Compound; Symmetry; Case; Functional; Remark; Result; measured
Ge2BiSbS5; Cm; -0.5% uniaxial strain along [001]; r²SCAN; -; volume 25 Å³/atom; -
ZrTiBa2O6; P4/mmm; -; r²SCAN; -; "density 6.130 g/cm³; mean distance to the nearest neighbour 2.187 Å; lattice constant a 5.785 Å; lattice constant c 4.126 Å; mean distance from the Ba site to its 12 nearest neighbours 2.901 Å"; -
ZrS2 (zirconium disulfide); Fm-3m; -; PBE; -; volume 20 Å³/atom; -
AuCl (gold(I) chloride); P42/ncm; -; PET-MAD-S 1.6+D3(BJ) (machine-learned potential); -; bulk modulus 15 GPa; -
Ga3Li; Pm-3m; -; LDA; -; volume 15 Å³/atom; -
B3 aluminum arsenide; -; +2.4% uniaxial strain along [001], other dimensions held; PBE; -; theoretical smallest direct gap 1.538 eV; unstrained AlAs (zincblende, F-43m): smallest direct gap 3.14 eV (300 K, transmission)
In5Y3N8; Cmm2; -1.2% biaxial strain in the (001) plane; HSE06@PBE; -; theoretical band gap 2.2 eV; -
Ga5PAsSb3; R3m; -; PET-OMat-S (machine-learned potential); without LO-TO splitting; top optical phonon 327 cm-1; -